DFT results

According to r2SCAN+rVV10, the manganese silver oxide MnAg6O2 in P-3m1 has a net magnetic moment of 0.00 μB/atom.
At the r2SCAN+rVV10 level, Cr2InAs3 in P21212 shows a density of 6.06 g/cm³, an energy above competing phases of 95 meV/atom, a cohesive energy of 3.52 eV/atom and a states at Fermi level of 0.21 per eV per atom.
At the r²SCAN level, SrSc3As3 in P4/nmm (remark: the magnetic order is undecided) shows a largest atomic moment of 0.05 μB, a magnetisation of 0.02 T and a size of the spin polarisation at Fermi level of 13 %.
At the r²SCAN level, the scandium indium oxide ScIn3O3 in R-3 shows a volume of 19.6 Å³/atom.
At the r2SCAN+U+rVV10 level, MnFe2O4 (manganese ferrite) in P3m1 shows a formation energy of -1.71 eV/atom. As measured, MnFe2O4 (spinel, Fd-3m) has a formation enthalpy of -292.8 kcal/mol (298 K, galvanic cell EMF).
At the r2SCAN+rVV10 level, the yttrium platinum telluride Y2Pt2Te5 in P-1 shows a density of 7.45 g/cm³, an energy above competing phases of 99 meV/atom, a cohesive energy of 4.73 eV/atom and a states at Fermi level of 0.22 per eV per atom.
According to DD-r2SCANH with spin-orbit coupling, LiSrCuGeSe4 in I-4 has an excess of the least direct gap over the band gap by DD-r2SCANH of 0.00 eV.
According to PBEsol, the Mo-Mn compound MoMn in Fd-3m has a net magnetic moment of 0.00 μB/atom.
According to r2SCAN+U, the (011) facet of cesium iron oxide CsFeO2 in Pnma has a surface energy of 0.80 J/m2.
At the r²SCAN level, MnIr2Ga2 in P-3m1 shows a density of 12.22 g/cm³, an energy above competing phases of 89 meV/atom, a cohesive energy of 5.04 eV/atom and a states at Fermi level of 0.34 per eV per atom.
At the r2SCAN+U level, the calcium yttrium nickel oxide CaY2NiO5 in Pnma shows a computed band gap of 3.60 eV.
At the r²SCAN level, MnNi2 in I41/amd (remark: the magnetic order is undecided) shows a net magnetic moment of 1.63 μB/atom.
According to r²SCAN, the Ti-Pd-Zn-Sn compound Ti3Pd8Zn2Sn3 in Pm-3m has a shear modulus of 34 GPa and a Young's modulus of 96 GPa.
At the PBEsol level, the (171) facet of Y-Ni-Pd compound YNi2Pd4 in Cmmm shows a surface energy of 1.72 J/m2.
At the HSE06 level, the rubidium silver oxide Rb3AgO in P63/mmc shows a computed band gap of 1.87 eV.
According to r2SCAN+U, Ga2O3 (gallium oxide) in Ia-3 has a net magnetic moment of 0.00 μB/atom.
According to r²SCAN, the copper tantalum oxide Cu3TaO4 in R-3 has a density of 7.24 g/cm³, an energy above competing phases of 99 meV/atom and a cohesive energy of 5.42 eV/atom.
At the r²SCAN level, Co3RhSi2 in P-3m1 shows a net magnetic moment of 0.69 μB/atom.
At the r²SCAN level, the strontium zirconium oxide SrZr2O5 in P21/c shows a volume of 11.8 Å³/atom.
According to r²SCAN, the Fe-Co compound Fe3Co4 in I4/mmm has a largest atomic moment of 3.06 μB, a magnetisation of 2.35 T, a size of the spin polarisation at Fermi level of 26 % and a lead of parallel spins over the best other order of 93 meV per magnetic atom.
According to r²SCAN, the Ti-Fe-Ru compound TiFeRu2 in Fm-3m has a bulk modulus of 225 GPa.
According to r2SCAN+rVV10, CuNiFeKrS4 in C2/m has a volume of 19.9 Å³/atom.
At the r²SCAN level, the copper iridium oxide Cu4IrO4 in I4/m shows a volume of 13.3 Å³/atom.
According to r²SCAN, the cesium potassium lithium iodide Cs2KLi2I5 in Pnma has an energy above competing phases of 28 meV/atom.
At the r2SCAN+rVV10 level, MgNiGe3As4 in P3m1 (NM calculation) shows a volume of 20.8 Å³/atom.
At the r²SCAN level, the molybdenum silicide Mo5Si2 in I-4m2 shows a density of 8.80 g/cm³, an energy above competing phases of 63 meV/atom, a cohesive energy of 5.64 eV/atom and a states at Fermi level of 0.46 per eV per atom.
According to r²SCAN, corundum-type indium sulfide has a computed least direct gap of 1.23 eV. In experiments on In2S3 (β, I41/amd), the smallest direct gap is 2.03 eV (300 K, optical).
According to r²SCAN, Cu10In4Ga5AlS20 in I-4 has a bulk modulus of 80 GPa.
According to r2SCAN+U, the calcium nickel oxide Ca4NiO5 in C2/m has a volume of 12.8 Å³/atom.
At the r2SCAN+rVV10 level, FeScGeSe5 in P21/m shows a largest atomic moment of 3.33 μB, a magnetisation of 0.00 T and a lead of parallel spins over the best other order of -313 meV per magnetic atom.
At the r2SCAN+U level, the nickel titanium oxide Ni3TiO5 in P21/c shows a volume of 10.1 Å³/atom.
At the r²SCAN level, WMn2 in P63/mmc shows a bulk modulus of 158 GPa.